DFT results

At the PBEsol level, SrCaRh$_2$Ge$_2$ (#99) shows a V/N of 21.2 Å^3/atom.

At the r2SCAN level, TaMo$_5$ (#65) (+2% (001) biaxial strain) shows a V/N of 16.3 Å^3/atom.

According to PBEsol, Ca$_6$HfO$_8$ (#225) has a V/N of 14.2 Å^3/atom.

At the HSE06 level, ZnInAsSe (#160) shows a V/N of 26.0 Å^3/atom.

According to MACE-MPA-0 (machine-learned potential), Cu2CdSnTe4 (I-42m) (-0.8% uniaxial strain along [001]) has a V/N of 31.2 Å^3/atom.

At the r2SCAN+SOC level, MgZnGeS$_4$ (#82) (-1.2% axial strain in the [110] direction) shows a V/N of 21.7 Å^3/atom.

According to PBEsol, Hf$_2$V$_3$Co (#166) has a V/N of 15.1 Å^3/atom.

According to PET-OMAD-S+D3(BJ) (machine-learned potential), AlGaN$_2$ (#129) (periodic 2/2 multilayer) has a V/N of 8.7 Å^3/atom.